Simulation summary

Au2Cu2Sn in I4mm, tetragonal, neutral vacant Cu site (9-fold site), pure-element reservoirs, 25-atom supercell | PET-MAD-S 1.6 (machine-learned potential) | formation energy: -0.2 eV
Fe7Rh in Im-3m, cubic, neutral Fe on the Rh site, supercell size: 32 atoms, chemical potential limit: Rh-rich | PBEsol | formation energy: -0.2 eV
WMo3S7Te in Pm, monoclinic, neutral vacant S site (site 7 of 7), pure-element reservoirs, 24-atom supercell | LDA (remark: doubtful: it includes the strain energy of another functional's geometry) | formation energy: 4.0 eV
Sr2CoCuP2 in P-6m2, neutral P-on-Cu antisite, 24-atom cell, from the pure elements | PET-OMat-S (machine-learned potential) | formation energy: 0.5 eV
ZnTa2N4 in Fd-3m, cubic, neutral vacant N site, pure-element reservoirs, 28-atom supercell | HSE06 (remark: doubtful: it includes the strain energy of another functional's geometry) | formation energy: 2.9 eV
SrCa2Pd2 in P4/mbm, tetragonal, neutral vacant Ca site, pure-element reservoirs, 30-atom supercell | HSE06 (remark: doubtful: it includes the strain energy of another functional's geometry) | formation energy: 2.1 eV
Ti5NbC2N4 in P3m1, trigonal, neutral vacant Ti site (site 4 of 5), pure-element reservoirs, 48-atom supercell | r2SCAN (remark: doubtful: the cells may differ in a second way, such as a distortion that only some of them made, so their differences needn't come from the stated change) | formation energy: 3.7 eV
RuCo2PtAl4 in R-3m, rhombohedral, neutral Al on the Pt site, pure-element reservoirs, 32-atom supercell | MACE-MPA-0 (machine-learned potential) | formation energy: 2.4 eV
Hf2ZrN in Pnna, orthorhombic, neutral Zr self-interstitial, pure-element reservoirs, 32-atom supercell | optB88-vdW (remark: doubtful: it includes the strain energy of another functional's geometry) | formation energy: 4.4 eV
K2MgCl2I2 in I4/mmm, tetragonal, neutral vacant Mg site, pure-element reservoirs, 35-atom supercell | MACE-MPA-0 (machine-learned potential) | formation energy: 3.6 eV
HfTaSe2Te2 in P-1, triclinic, neutral Te on the Se site (next to 2 Hf and 1 Ta), pure-element reservoirs, 24-atom supercell | optPBE-vdW (remark: doubtful: it includes the strain energy of another functional's geometry) | formation energy: 0.9 eV
CrAl in P4/nmm, tetragonal, neutral vacant Cr site, supercell size: 32 atoms, chemical potential limit: Al-rich | LAK (remark: doubtful: it includes the strain energy of another functional's geometry) | formation energy: -2.5 eV
Ti2Cu3Al in P63/mmc, hexagonal, neutral vacant Ti site, pure-element reservoirs, 36-atom supercell | SOGGA (remark: doubtful: it includes the strain energy of another functional's geometry) | formation energy: 2.7 eV
Sr2Pt3AuGe4 in P-4m2, neutral Ge vacancy (site 2 of 3), 30-atom cell, from the pure elements | HSE06 (remark: doubtful: it includes the strain energy of another functional's geometry) | formation energy: 1.3 eV
In3PAs2 in Cm, monoclinic, neutral In self-interstitial, pure-element reservoirs, 36-atom supercell | HSE06 (remark: doubtful: it includes the strain energy of another functional's geometry) | formation energy: 2.8 eV
PdPtSn in P31m, trigonal, neutral C interstitial, pure-element reservoirs, 27-atom supercell | HSE06 (remark: doubtful: it includes the strain energy of another functional's geometry) | formation energy: 3.8 eV